AuBiTe (space group No. 156) by r2SCAN+D4 → volumetric mass density 10.98 g/cm3, energy relative to the most stable decomposition products 42 meV/atom, density of states at the Fermi level 0.35 per eV per atom
Zn₂H₄C(CO₃)₂ (space group No. 8) by DFT (PBEsol) → net magnetization 0.0 μB per atom
monocalcium aluminate (CaAl₂O₄) (space group No. 5) by r2SCAN meta-GGA → εs 15
Br₂Cl (space group No. 5) by HSE06 hybrid DFT → calculated Eg^dir 2.91 eV
Cs2InCl4 (space group Cmmm) by r2SCAN+rVV10 → formation energy -1.9 eV atom⁻¹
YVO4 (space group I41/amd), temperature: 600 by r2SCAN meta-GGA → phonon thermal conductivity κph in the direction where it is highest, from the Boltzmann equation with r2SCAN at 600 K 5.68 W/(m·K), lattice contribution to the thermal conductivity at 600 K (directional average, single isotope per element, r2SCAN + BTE) 4.59 W/(m·K), Γ_4ph/Γ_total of heat-carrying phonons at 600 K (r2SCAN, BTE) 15 %, cutoff MFP giving half of the total lattice thermal conductivity at 600 K by the BTE with the r2SCAN meta-GGA 10.2 nm
TaNBr (space group No. 59), compare: mixture by DFT (PBEsol) → electronic band gap from the PBE functional revised for solids (PBEsol) 0.00 eV
CoSCl₆ (space group No. 148) by r2SCAN meta-GGA → V/N 21 Å^3/atom
ordered Hg₀.₅Zn₀.₅Te (space group No. 160) by r2SCAN+rVV10 → formation energy -0.3 eV atom⁻¹
AuInSnTe4 (space group I-4) by r2SCAN with spin-orbit coupling → single-axis share of the spin texture at the conduction band minimum in r²SCAN 50 %, conduction-band-edge spin splitting calculated with r²SCAN 49 meV, fraction of the valence-band-edge spin texture along a single axis (r2SCAN) 50 %, VBM spin splitting (r2SCAN) 38 meV, r²SCAN conduction-band-edge Rashba constant 2.25 eV Å
OsLaSi₃ (space group No. 107) by PBEsol, at 300 K with vibrations → PBEsol volume at 300 K including vibrational effects 18.10 Å^3/atom
BePtSi (space group No. 62), wavelength: 633, thickness: 10 by DFT (PBE) → smallest eigenvalue of the plasma frequency tensor 2.62 eV, R(633 nm) 51 %, plasmonic quality factor −ε1/ε2 at 633 nm 0.00, color coordinate L* 76, red–green coordinate a* -1, b* 4